Computed values

r2SCAN+rVV10+SOC gives Na-site Pb in NaBGeO4 (I-4, No. 82) (1 in every 8 substituted) (remark: doubtful: it includes the strain energy of another functional's geometry) a substitution energy E_sub of 5.49 eV. rVV10 gives Te-site Sb in tellurium tetraiodide (P-1, No. 2) (1 in every 6 substituted) a substitution energy E_sub of -0.32 eV. BLYP gives NiGaSnSiO6 (R3, No. 146) a magnetization M of 0.18 μB per atom. DFT-PBEsol predicts that Zn substituting for Cu in Pt3CuAl2 (P4/mmm) (1 in 4) has a density of electronic states g(E) within roughly 0.4 eV on either side of the Fermi level of 0.310 states/eV per atom. DFT-PBEsol gives Al substituting for Si in HfTa2WSi2 (Fmm2) (1 in 12) a substitution energy E_sub of 1.27 eV. r2SCAN-L predicts that the (010) PtGeTe surface (Pca21, No. 29) (film 12.6 angstroms in thickness) has an ionisation energy of 5.01 eV. r2SCAN+SOC predicts that Mo-site Y in molybdenum diphosphide (Cmc21, No. 36) (1 in every 12 substituted) has a density of electronic states g(E) within roughly 0.4 eV on either side of the Fermi level of 0.236 states/eV per atom. rMS-RPBEl gives Ga-site Hg in AgGaAl5 (P4/mmm, No. 123) (1 in every 4 substituted) a density of electronic states g(E) within roughly 0.4 eV on either side of the Fermi level of 0.397 states/eV per atom. PBEsol+DMFT gives Sc substituting for Au in TiAu2 (I4/mmm) (1 in 18) a highest long-lived on-site d-electron moment in the paramagnetic (PM) phase of 0.637 μB and a maximum equal-time d-shell moment of 1.724 μB. DFT-PBEsol gives a neutral Mn-on-Ge antisite (site 3 of 4) in ScMn6GaGe5 (P-6m2, No. 187) (39-atom simulation cell, with respect to the elemental phases) a formation enthalpy of 2.12 eV. DFT-PBEsol predicts that the (110) MgRuNiGa surface (F-43m, No. 216) (film 6.3 angstroms in thickness) has a surface energy per unit area of 1.79 J m⁻². DFT-r2SCAN predicts that the (10-10) tin arsenide surface (P63/mmc, No. 194) (film 13.7 angstroms in thickness) has a surface energy per unit area of 0.51 J m⁻².